| Crystal | Symmetry | Case | Theory | Result |
|---|---|---|---|---|
| triclinic Fe$_4$O$_9$Ti$_2$ | #2 | - | r²SCAN+U | E$_f$ -2.28 eV atom⁻¹ |
| Ti4Rh4SnSb3 | P-43m | - | RPBE | adsorption energy of OH calculated with the RPBE functional -0.81 eV |
| triclinic Al$_7$Ge$_8$LuO$_{28}$ | #1 | non-spin-polarized | hybrid DFT (HSE06) | computed bandgap 5.45 eV |
| Sn4GeTe4Se | R3m | - | hybrid DFT (HSE06) | computed bandgap 0.35 eV |
| tetragonal CdMgP$_4$Sn$_2$ | #82 | - | r²SCAN+rVV10 | mass per unit volume 4.14 g cm⁻³; ΔE vs. competing phases -1 meV/atom; cohesive energy E$_c$ 3.32 eV atom⁻¹ |
| monoclinic CN$_5$Ti$_6$ | #12 | - | DFT (r2SCAN) | bulk modulus 288 GPa |
| cubic NbTaTc$_2$(331) surface | #225 | - | DFT (r2SCAN) | work function Φ 4.17 eV |
| monoclinic As$_3$Cd$_2$PSn$_2$ | #5 | - | G₀W₀@r²SCAN (with r²SCAN's spin-orbit coupling added) | computed direct QP gap (G₀W₀+SOC) 0.35 eV; computed difference between the direct and fundamental band gaps (G0W0+SOC) 0.00 eV |